Computed values

Formula, Symmetry, Theory, Volume per atom [A^3/atom]
rhombohedral CrFeLi2O4, No. 166, r2SCAN+U, 9
Mn2N, P4/nmm, DFT-r2SCAN, 11